Simulation summary

According to r²SCAN+D4, Li2Bi4Se7 [R-3m] (remark: without spin-orbit coupling) has a calculated electronic band gap of 0.00 eV. According to r²SCAN+U, orthorhombic Sc2Ni2O5 [Pbam] has a calculated electronic band gap of 3.22 eV. At the HSE level, rhombohedral Ba3SeO6 [R-3] shows a calculated electronic band gap of 4.67 eV. According to r²SCAN+rVV10, KCaBi [P4/nmm] has a calculated electronic band gap of 1.42 eV. According to r²SCAN, monoclinic GaAg3SiO5 [C2/c] has a calculated electronic band gap of 0.91 eV. At the DD-r²SCANH with spin-orbit coupling level, orthorhombic potassium stannate (K2SnO3) [Pnma] shows a calculated electronic band gap of 5.83 eV. According to HSE, orthorhombic gold difluoride (AuF2) [Immm] has a calculated electronic band gap of 2.68 eV. According to HSE, tetragonal Nb4O5 [P42/nmc] has a calculated electronic band gap of 0.87 eV. According to r²SCAN, TaRe2Al [Fm-3m] has a calculated electronic band gap of 0.00 eV. At the r²SCAN+rVV10 level, Co6SiP2 [I4/mmm] shows a calculated electronic band gap of 0.00 eV. According to r²SCAN+rVV10, triclinic WMnSiS6 [P1] has a calculated electronic band gap of 0.00 eV. At the HSE level, rhombohedral Ga2GeSi2Te3 [R3m] shows a calculated electronic band gap of 0.50 eV. According to r²SCAN+rVV10, MgZrSnO4 [Pc] has a calculated electronic band gap of 0.42 eV. According to r²SCAN, tetragonal IrCu2O4 [P4122] has a calculated electronic band gap of 0.00 eV. At the r²SCAN level, orthorhombic Cu3TiSi3 [Cmcm] shows a calculated electronic band gap of 0.00 eV. According to r²SCAN+U, monoclinic nickel pyrovanadate (Ni2V2O7) [P21/c] has a calculated electronic band gap of 2.82 eV. According to r²SCAN, monoclinic Sc6O5 [C2/m] has a calculated electronic band gap of 0.00 eV. According to HSE, BaCa2P2 [P-3m1] has a calculated electronic band gap of 2.16 eV. At the HSE level, mazorite (barium phosphate) shows a calculated electronic band gap of 7.07 eV. At the r²SCANh level, monoclinic Ga2Be4Ge3SiN10 [C2] shows a calculated electronic band gap of 4.45 eV. According to HSE, rhombohedral CrMnK3O8 [R3m] has a calculated electronic band gap of 2.00 eV. At the HSE level, monoclinic In4CaBa4RaNOF25 [Pm] shows a calculated electronic band gap of 2.82 eV. According to HSE, YMn3O5 [R3m] has a calculated electronic band gap of 1.82 eV. At the r²SCAN level, monoclinic ordered Ba0.4Ca0.6O [C2/m] shows a calculated electronic band gap of 3.04 eV.